W5Ti in P-3m1
functional: GGA-PBEsol
phonon-limited in-plane resistivity ρ_ab at 300 K: 4.750 μΩ-cm
phonon-limited resistivity along the c axis at 300 K: 5.607 μΩ-cm
electron-phonon coupling strength λ: 0.190
electronic mean free path ℓ at 300 K: 20.26 nm